r²SCAN predicts that an In atom (bonded to 6 O; 3.79 Å from the defect) at an O vacancy with one H 2.1 Å away (charge -1; as H on metal; the missing O was bonded to 2 In and 1 Ga; the metals nearest to the vacant site are Ga at 1.6 Å, In at 2.0 Å, In at 2.2 Å, In at 3.7 Å and Ga at 3.7 Å) in amorphous oxide of In and Ga in the atomic ratio 1:1 (remark: not checked against measurements; a learned potential made the glass; it may ionize in a larger cell; metals trap two of the electrons, and in HSE06 such forms are almost never as stable as charge +1; without the cell's charged background, about 0.2 eV higher per unit of positive charge; with the core hole its sign may differ) has an In 1s XPS binding energy shift (initial-state approximation) referenced to the mean of all In sites in the defect-free film of 0.03 eV and an initial-state In 1s core-level shift (CLS) from the same atom's binding energy in the pristine structure of -0.10 eV. r²SCAN predicts that an In atom (bonded to 6 O; 3.87 Å from the defect) at an O vacancy with one H 6.8 Å away (charge +1; as H on metal; the missing O was bonded to 2 In, 1 Ga and 1 Zn; the metals nearest to the vacant site are Zn at 1.9 Å, In at 1.9 Å, Ga at 2.3 Å, In at 2.5 Å and In at 3.4 Å) in amorphous 3:2:1 indium-gallium-zinc oxide (remark: not checked against measurements; a learned potential made the glass; includes a lasting rearrangement of the glass; without the cell's charged background, about 0.2 eV higher per unit of positive charge; with the core hole its sign may differ) has an In 1s XPS binding energy shift (initial-state approximation) referenced to the mean of all In sites in the defect-free film of -0.02 eV and an initial-state In 1s core-level shift (CLS) from the same atom's binding energy in the pristine structure of -0.10 eV. r²SCAN predicts that an In atom (bonded to 6 O; 3.80 Å from the defect) at an O vacancy with one H 2.3 Å away (charge -1; as H on metal; the missing O was bonded to 1 In and 2 Zn; the metals nearest to the vacant site are Zn at 1.5 Å, Zn at 1.6 Å, In at 1.8 Å, In at 3.0 Å and In at 3.7 Å) in amorphous In-Zn oxide (In:Zn = 5:1) (remark: not checked against measurements; a learned potential made the glass; it may ionize in a larger cell; metals trap two of the electrons, and in HSE06 such forms are almost never as stable as charge +1; without the cell's charged background, about 0.2 eV higher per unit of positive charge; with the core hole its sign may differ) has an In 1s XPS binding energy shift (initial-state approximation) referenced to the mean of all In sites in the defect-free film of -0.04 eV and an initial-state In 1s core-level shift (CLS) from the same atom's binding energy in the pristine structure of -0.12 eV. r²SCAN gives an In atom (bonded to 5 O; 3.75 Å from the defect) at an O vacancy with one H 2.5 Å away (charge -1; as H on metal; the missing O was bonded to 4 In; the metals nearest to the vacant site are In at 1.6 Å, In at 1.9 Å, In at 2.4 Å, In at 2.6 Å and Zn at 3.6 Å) in amorphous oxide of In and Zn in the atomic ratio 2:1 (remark: not checked against measurements; a learned potential made the glass; it may ionize in a larger cell; metals trap two of the electrons, and in HSE06 such forms are almost never as stable as charge +1; without the cell's charged background, about 0.2 eV higher per unit of positive charge; with the core hole its sign may differ) an In 1s XPS binding energy shift (initial-state approximation) referenced to the mean of all In sites in the defect-free film of 0.15 eV and an initial-state In 1s core-level shift (CLS) from the same atom's binding energy in the pristine structure of -0.17 eV. r²SCAN gives an In atom (bonded to 5 O; 3.76 Å from the defect) at an O vacancy holding two H (charge 0; as two H on metals; the missing O was bonded to 2 In and 2 Zn; nearest metals In at 2.1 Å, Zn at 2.3 Å, In at 2.4 Å, Zn at 2.6 Å and Zn at 3.7 Å) in amorphous 5:1:3 indium-gallium-zinc oxide (remark: not checked against measurements; a learned potential made the glass; with the core hole its sign may differ) an In 1s XPS binding energy shift (initial-state approximation) referenced to the mean of all In sites in the defect-free film of -0.10 eV and an initial-state In 1s core-level shift (CLS) from the same atom's binding energy in the pristine structure of -0.17 eV. r²SCAN gives an In atom (neighbours O at 2.09, 2.10, 2.12, 2.17 and 2.25 Å; nearest metal Ga at 3.03 Å; 2.55 Å from the defect) at an O vacancy (charge +2; the missing O was bonded to 3 In; nearest metals In at 2.3 Å, In at 2.6 Å, Ga at 2.9 Å, In at 3.3 Å and Ga at 3.4 Å) in amorphous oxide of In and Ga in the atomic ratio 2:1 (remark: not checked against measurements; a learned potential made the glass; without the cell's charged background, about 0.2 eV higher per unit of positive charge; with the core hole its sign may differ) an In 1s XPS binding energy shift (initial-state approximation) referenced to the mean of all In sites in the defect-free film of 0.32 eV and an initial-state In 1s core-level shift (CLS) from the same atom's binding energy in the pristine structure of 0.45 eV.